Formula & System & Functional & Mean Born effective charge of Al [e] & Mean Born effective charge of Hf [e] & Mean Born effective charge of Zr [e] & Mean Born effective charge of O [e] & Mean Born effective charge of H [e] \\
\hline
monoclinic (P21/c) Hf$_{0.5}$Zr$_{0.5}$O$_2$ with Al on 6.25% of cation sites and H on 3.12% of anion sites & fully relaxed, single Hf$_{15}$Zr$_{15}$Al$_2$O$_{62}$H$_2$ SQS & r2SCAN+rVV10 & 3.38 & 5.12 & 5.20 & -2.58 & -0.87 \\